{"compound": "interstitial H near the interface of SiO2 on Si(001) (model 2)", "system": "5.3 Å into the amorphous SiO2 from interface 1, bonded to 1 O at charge +1, bonded to 1 Si at charge -1", "method": "HSE", "remark": "one site in one model; this method missed its lab check", "isotropic HFCC (1H) of the atom with the largest spin population, charge state 0 [MHz]": 1460.8}
{"compound": "interstitial H near the interface of amorphous ZrO2 on amorphous Al2O3", "system": "3.3 Å into the amorphous ZrO2 from interface 1, bonded to 1 O at charge +1, bonded to 2 Zr at charge -1", "method": "HSE", "remark": "one site in one model; this method missed its lab check", "isotropic HFCC (1H) of the atom with the largest spin population, charge state 0 [MHz]": 1159.1}
{"compound": "hydrogen interstitial near the heterointerface of an amorphous SiO₂ film on amorphous InGaZnO₄", "system": "depth of 4.1 Å in amorphous SiO₂ from interface 2, 1 O neighbor(s) in charge state +1, 1 Si neighbor(s) in charge state -1", "method": "HSE", "remark": "one site in one model; this method missed its lab check", "isotropic HFCC (1H) of the atom with the largest spin population, charge state 0 [MHz]": 1459.2}
{"compound": "missing O atom with H added, near the boundary of amorphous HfO₂ on amorphous InGaZn₄O₇", "system": "d_int = 1.8 Å (in a-HfO₂, from interface #1)", "method": "HSE", "remark": "one site in one model; this method missed its lab check", "isotropic HFCC (1H) of the atom with the largest spin population, charge state +2 [MHz]": 1128.6}
{"compound": "hydrogen interstitial near the heterointerface of an amorphous HfO₂ film on amorphous In₃GaZn₂O₈", "system": "3.0 Å from interface 1 in a-In₃GaZn₂O₈, bonded to 1 O for q = +1 and to 1 Hf + 1 Zn for q = -1", "method": "HSE", "remark": "one site in one model; this method missed its lab check", "isotropic HFCC (1H) of the atom with the largest spin population, charge state 0 [MHz]": 1351.1}
{"compound": "interstitial H in the near-interface region of the Al₂O₃/GaN(0001) system", "system": "interface 2: amorphous Al₂O₃ on the (000-1) N-terminated face of GaN, site 4.6 Å into the Al₂O₃, bonded to 1 O at q = +1, to 1 Al at q = -1", "method": "HSE", "remark": "one site in one model; this method missed its lab check", "isotropic HFCC (1H) of the atom with the largest spin population, charge state 0 [MHz]": 1249.1}
{"compound": "interstitial H near the interface of amorphous Al2O3 on β-Ga2O3(-201)", "system": "depth of 1.2 Å in amorphous Al₂O₃ from interface 2, 1 O neighbor(s) in charge state +1, 1 Ga neighbor(s) in charge state -1", "method": "HSE", "remark": "one site in one model; this method missed its lab check", "isotropic HFCC (1H) of the atom with the largest spin population, charge state 0 [MHz]": 1111.5}
{"compound": "hydrogen interstitial near the heterointerface of an amorphous Al₂O₃ film on amorphous In₃GaZn₂O₈", "system": "0.5 Å from interface 1 in a-In₃GaZn₂O₈, bonded to 1 O for q = +1 and to 1 Ga + 1 Zn for q = -1", "method": "HSE", "remark": "one site in one model; this method missed its lab check", "isotropic HFCC (1H) of the atom with the largest spin population, charge state 0 [MHz]": 1375.6}
{"compound": "an O vacancy with added 2 H near the interface of amorphous Al2O3 on bixbyite In2O3(001)", "system": "0.1 Å into the amorphous Al2O3 from interface 1", "method": "HSE", "remark": "one site in one model; this method missed its lab check", "isotropic HFCC (1H) of the atom with the largest spin population, charge state +1 [MHz]": 825.7}
{"compound": "H interstitial (H_i) near the interface, m-HfO₂(001) on a-SiO₂", "system": "depth of 3.2 Å in amorphous SiO₂ from interface 2, 1 O neighbor(s) in charge state +1, 1 Si neighbor(s) in charge state -1", "method": "HSE", "remark": "one site in one model; this method missed its lab check", "isotropic HFCC (1H) of the atom with the largest spin population, charge state 0 [MHz]": 1456.8}
{"compound": "hydrogen interstitial near the heterointerface of an amorphous Al₂O₃ film on amorphous InGaZn₄O₇", "system": "depth of 4.5 Å in amorphous Al₂O₃ from interface 1, 1 O neighbor(s) in charge state +1, 2 Al neighbor(s) in charge state -1", "method": "HSE", "remark": "one site in one model; this method missed its lab check", "isotropic HFCC (1H) of the atom with the largest spin population, charge state 0 [MHz]": 1399.6}
{"compound": "hydrogen interstitial near the heterointerface of an amorphous Al₂O₃ film on amorphous InGaZnO₄", "system": "depth of 5.2 Å in amorphous Al₂O₃ from interface 2, 1 O neighbor(s) in charge state +1, 1 Al neighbor(s) in charge state -1", "method": "HSE", "remark": "one site in one model; this method missed its lab check", "isotropic HFCC (1H) of the atom with the largest spin population, charge state 0 [MHz]": 1309.2}